Simulation summary

We ran HSE06 on r2SCAN+rVV10 geometries on the 180° domain wall on (110) in tetragonal PbTiO3 (remark: not checked against measurements; may not be converged with the cell's length) and found that its Peierls energy barrier for one-step translation of the whole domain wall is 140.1 mJ/m².